Simulation summary

DFT-PBE run on ordered Ta0.5Nb0.5Sb (Imm2) finished: lowest q = 0 optical phonon frequency ν_opt (minus sign if imaginary) = 100.0 cm⁻¹
DFT-r2SCAN run on LaPtAl3 (I4mm) finished: lowest q = 0 optical phonon frequency ν_opt (minus sign if imaginary) = 80.29 cm⁻¹